HSE06-D3(BJ)//r2SCAN+rVV10 gives the reaction HfCpCl3 → Hf(C5H5)Cl2* + Cl* (HfCpCl3 = trichloro(cyclopentadienyl)hafnium) on amorphous WO3, OH coverage 4.1 nm⁻² (native WOx model) (1.46 nm² supercell) (remark: not checked against measurements; one patch of a glass that a learned potential made) a reaction energy (from the separated reactants to the adsorbed products) of -0.12 eV.
r2SCAN+rVV10 predicts that a Cl atom (bonded to Si of the surface) of reacted SiHCl3 (split into Cl2FHSi (with F from the slab, with no bond to the surface) and Cl (on Si)) on Si(100)-(2×1), with one F on each dimer atom (coverage 0.85 per nm²) (remark: other products may be lower) has a bond length Cl-Si (to the surface) of 2.05 Å and a height above the adsorbate-free surface's top heavy atom of 0.4 Å.
RPBE-D3//r2SCAN+rVV10 gives EtNH2 adsorbed on bare anatase TiO2(101) (coverage 0.86 per nm², intact) an adsorption energy (negative if bound) of -1.39 eV.
r2SCAN-D4//ωB97X-D3(BJ) predicts that an intermediate of the gas-phase ligand exchange Ti(N(CH3)2)3Cp + BH3 → TiH(N(CH3)2)2Cp + BH2N(CH3)2 (S = 0, new bonds formed and old bonds not yet broken) (remark: not checked against measurements) has an enthalpy at 298 K relative to the separated reactants of -166.2 kJ/mol.
r2SCAN+rVV10 predicts that a free-standing (01-12) film of 8 cation layers cut from α (corundum, R-3c) Al2O3 (indexed on a 4.8 × 4.8 × 13.0 Å cell, with 2 HF taken up on each face per 24 Å² cell) (remark: not checked against measurements) has a mean cation Bader charge in cation layer 1 (counted from the surface, mean of both faces) of 2.53 e, a mean cation Bader charge in cation layer 2 (counted from the surface, mean of both faces) of 2.52 e, a mean cation Bader charge in cation layer 3 (counted from the surface, mean of both faces) of 2.52 e and a mean cation Bader charge in cation layer 4 (counted from the surface, mean of both faces) of 2.52 e.
ωB97M-V/C-PCM//B3LYP-D4 gives the aqueous cleavage of the Si-N bond of Si(CH3)3-NHSiH3 (a cluster model of SiCN) by HF (3 further explicit waters, etchant at 1 mol/L, associative path) (remark: this method missed its lab check; ωB97M-V's Si-N barriers are far below those from measured etch rates) a Gibbs energy barrier at 25 °C (largest rise from the reactants or any minimum reached first) of 65.2 kJ/mol and a log10 of the Eyring rate per bond in s⁻¹ (25 °C, 1 mol/L of etchant) of 1.4.
HSE06 on r2SCAN geometries predicts that an In atom (neighbours O at 2.11, 2.12, 2.17, 2.17 and 2.21 Å; nearest metal Ga at 3.06 Å; 2.15 Å from the defect) at an O vacancy (charge +1; the missing O was bonded to 1 In and 2 Ga; nearest metals In at 2.1 Å, Ga at 2.2 Å, Ga at 2.4 Å, Ga at 3.2 Å and In at 3.8 Å) in amorphous phase of In-Ga-Zn-O with 3:2:1 cation stoichiometry (remark: not checked against measurements; a learned potential made the glass; this method's Ga and In couplings were 30 to 70% too small in two measured radicals; the isotropic part lacks core polarization; this form is never the stable one in HSE06) has an isotropic ¹¹⁵In hyperfine coupling of 93.0 MHz, a principal ¹¹⁵In hyperfine value (smallest in size) of 87.0 MHz, a principal ¹¹⁵In hyperfine value (middle in size) of 88.0 MHz and a principal ¹¹⁵In hyperfine value (largest in size) of 105 MHz.
r2SCAN+rVV10//rev-vdW-DF2 gives the reaction CH3CO* → CH3* + CO* on Ru(0001) precovered with 13.8 O per nm² (1.02 nm² cell) (remark: not checked against measurements) a reaction energy (each species adsorbed separately) of 0.37 eV.
transition-state theory on optB88-vdW//r2SCAN+rVV10 gives the reaction [C6H6N]* + HfCp(NMe2)3 → NMe2* + [C6H6N]Hf(C5H5)(NMe2)2 (HfCp(NMe2)3 = (cyclopentadienyl)tris(dimethylamido)hafnium) at a full inhibitor layer of aniline (bound by aniline → C6H6N* + ½ H2; 5.4 per nm²), less one molecule per cell, on clean Cu(111) (1.48 nm² periodic slab, gas held at 10 Pa) (remark: not checked against measurements; a higher saddle may lie on the way; a surface atom is drawn up, over an unknown barrier; an inhibitor lifts off the surface, over an unknown barrier; from a constrained structure, not a true saddle; the true top may be higher; with estimated vibrations) a log10 of the net rate per site in s⁻¹, ignoring competing reactions (150 °C) of -23.8, a log10 of the net rate per site in s⁻¹, ignoring competing reactions (250 °C) of -19.7 and a log10 of the net rate per site in s⁻¹, ignoring competing reactions (350 °C) of -16.9.
DD-PBE0 + transition-state theory with r2SCAN prefactors predicts that an O vacancy in amorphous InGaZnO4 (cooled at 3 K/ps) (168-atom sample no. 7) (remark: a learned potential made the glass; not checked against measurements) has an activation energy of the defect's diffusivity (charge +2, 100 to 400 °C) of 1.34 eV and a log10 of the diffusivity's Arrhenius prefactor in cm²/s (charge +2, 100 to 400 °C) of -2.7.
r2SCAN+rVV10//rev-vdW-DF2 predicts that the reaction W(Cp)* + O* → W(cyclo[CCHCHCHCH])* + OH* on W(110) (remark: this method puts whole depositions too far uphill) has a reaction energy (each species adsorbed separately) of 0.92 eV.
DFT (r2SCAN) predicts that cubic SiC (3C, F-43m) with 3.7% of the carbon atoms replaced by nitrogen (1.8×10²¹ cm⁻³) (regularly spaced neutral dopants, constrained to the pristine r2SCAN cell, no SO coupling) (remark: not checked against measurements) has a Fermi level above the conduction band edge of 0.691 eV.
r2SCAN+rVV10 predicts that polar orthorhombic (Pca21) HfO2 with Y on 6.25% of the cation sites and compensating vacancies on 1.56% of the O sites (biaxially strained (0%) (111) film, one Hf30Y2O63 special quasi-random supercell, monodomain state, direction 1 the long axis and direction 3 the polar axis, with P measured from fluorite) (remark: not checked against measurements) has a piezoelectric constant e33 of -1.28 C/m², a piezoelectric constant e31 of -1.33 C/m², a piezoelectric constant e32 of -1.37 C/m², a piezoelectric constant e15 of -0.18 C/m² and a piezoelectric constant e24 of 0.61 C/m².
RPBE//rev-vdW-DF2 gives cleavage of adsorbed cyclo[CH(SiCl)CHCHCHCH] into adsorbed cyclopentadienyl and adsorbed SiCl on the Si-terminated CoSi2(111) surface (remark: not checked against measurements) a reaction energy (each species adsorbed separately) of -0.24 eV.
ωB97M-V//ωB97X-D3(BJ) predicts that gaseous AlH3(CO) (name: carbonyltrihydridoaluminium) has a C 2p share of the extra electron's orbital in the relaxed anion of 57 %, a O 2p share of the extra electron's orbital in the relaxed anion of 26 %, a H 1s share of the extra electron's orbital in the relaxed anion of 6 %, a share of the extra electron's orbital in the relaxed anion that lies outside the free atoms' occupied shells of 8 % and a root-mean-square radius of the extra electron's orbital in the relaxed anion of 1.7 Å.
r2SCAN+rVV10//rev-vdW-DF2 predicts that CH3CH2NHCH3 adsorbed on Ir(111) (remark: the same calculation in rev-vdW-DF2 missed its lab check on binding energies) has a harmonic free energy of adsorption at 10 Pa (200 °C) of -0.46 eV, a harmonic free energy of adsorption at 10 Pa (300 °C) of -0.19 eV and a harmonic free energy of adsorption at 10 Pa (400 °C) of 0.08 eV.